B1 Mg8 Pt4 (No. 227); r²SCAN; direction-averaged coefficient of linear thermal expansion (CLTE) at room temperature: 11.0 ppm/K; average linear CTE (300–1000 K): 11.9 ppm/K; mean linear CTE at room temperature (full QHA): 11.6 ppm/K; mean Gruneisen coefficient γ(300 K): 1.41; thermal pressure slope αV·KT at room temperature: 3.0 MPa/K; ZPE-induced relative change in equilibrium volume: 0.57 % of volume
H4 Na1 O8 P1 S1 (No. 4); r²SCAN+rVV10 and r²SCAN; band center of the strongest IR absorption: 2929 1/cm; IIR of the strongest band: 3697 km/mol; infrared intensity sum: 18817 km/mol; highest polar LO phonon frequency: 3177 1/cm